When a neutral W-site vacancy (V_W) in B2 W₀.₅Mo₀.₅ (32-atom supercell) is calculated with GGA-PBEsol, the electronic density of states near the Fermi level (within about 0.4 eV) is 0.553 states/eV per atom. We ran optB88-vdW on MoIr₃ intermetallic [#194] and found that its electronic density of states near the Fermi level (within about 0.4 eV) is 0.658 states/eV per atom. When a Mg atom occupying a Si lattice site (Mg_Si) in ditantalum silicide [#140] (1 of 8 replaced) is calculated with r2SCAN+SOC, the electronic density of states near the Fermi level (within about 0.4 eV) is 0.525 states/eV per atom. We ran r²SCAN on CN₄Ta₅ [#187] and found that its electronic density of states near the Fermi level (within about 0.4 eV) is 0.303 states/eV per atom. We ran mBEEF on TaW3S7Te [P1] (remark: doubtful) and found that its electronic density of states near the Fermi level (within about 0.4 eV) is 0.287 states/eV per atom. We ran vdW-DF-C09 on AsBiCd₂Cs₂ [#99] and found that its electronic density of states near the Fermi level (within about 0.4 eV) is 0.110 states/eV per atom. When the indium tin oxide InSnO₂ [#12] is calculated with PBEsol+SOC, the electronic density of states near the Fermi level (within about 0.4 eV) is 0.139 states/eV per atom. When a Ti atom occupying a Zr lattice site (Ti_Zr) in hafnium zirconium niobium nitride Hf₂ZrNbN₄ [#187] (1 of 4 replaced) is calculated with DFT-LDA, the electronic density of states near the Fermi level (within about 0.4 eV) is 0.357 states/eV per atom. We ran OFR2 on a Ga atom occupying an Al lattice site (Ga_Al) in NbCo₃Al₂ intermetallic [#123] (1 of 8 replaced) and found that its electronic density of states near the Fermi level (within about 0.4 eV) is 0.582 states/eV per atom. We ran N12 on Ni₆AuAg₃Sn₂ intermetallic [#156] (remark: doubtful) and found that its electronic density of states near the Fermi level (within about 0.4 eV) is 0.814 states/eV per atom. When a neutral Pd-on-Ta antisite in Ta2Pd9Te [P4/mmm] (24-atom cell) is calculated with HSE (remark: doubtful), the electronic density of states near the Fermi level (within about 0.4 eV) is 0.292 states/eV per atom. We ran r2SCAN+SOC on Mg4IrRhGe2 [P-6m2] (remark: doubtful) and found that its electronic density of states near the Fermi level (within about 0.4 eV) is 0.277 states/eV per atom.